the barium aluminum lead oxide BaAl₂PbO₆ (R3̄) was studied in BLYP+D3, where its theoretical VBM–CBM gap equals 2.73 eV. the sodium carbide NaC (P6̄m2) was studied in PET-OMat-S (machine-learned potential), where its ΔE (vs. I41/acd phase) equals 2138 meV atom⁻¹. Within optB88-vdW, the Ru-Co-Pt-Cu compound Ru₂CoPt₄Cu (P4/mmm) (remark: doubtful: it includes the strain energy of another functional's geometry) is found to have a formation energy of 0.07 eV/atom. Within LDA, Al₃GaGe₄Se₄ (C2/m) is found to have an effective mass of electrons of 0.12 m_0.